Simulation summary

At the HSE06 + SOC level, holes in As8Te9 (space group R-3m) shows a maximum S²σ/τ at 300 K of 4.8 ×10¹⁰ W/(m K² s). At the HSE06 + SOC level, electrons in Na5Hf2F13 (space group C2/m) shows a maximum S²σ/τ at 300 K of 4.3 ×10¹⁰ W/(m K² s). At the HSE06 + SOC level, free holes in Ruddlesden-Popper SnBa2O4 shows a maximum S²σ/τ at 300 K of 26 ×10¹⁰ W/(m K² s), a maximum S²σ/τ at 600 K of 41 ×10¹⁰ W/(m K² s) and a maximum S²σ/τ at 900 K of 47 ×10¹⁰ W/(m K² s). According to r²SCAN + SOC, negative charge carriers (e⁻) in ordered Sn0.5Ge0.5Te (space group #62) (remark: The undoped crystal's own electrons and holes change the coefficient by 10 μV/K or more up to 10¹⁸ per cm³ at 300 K, up to 10¹⁹ at 600 K and up to 10²⁰ at 900 K, and the second set's often at heavier doping and lower temperature too. Those values hang on the gap, and on giving electrons and holes the same relaxation time. r2SCAN usually makes a gap too narrow. HSE06 gives these bands a gap of 0.47 eV) has a maximum S²σ/τ at 300 K of 7.6 ×10¹⁰ W/(m K² s), a maximum S²σ/τ at 600 K of 26 ×10¹⁰ W/(m K² s) and a maximum S²σ/τ at 900 K of 49 ×10¹⁰ W/(m K² s).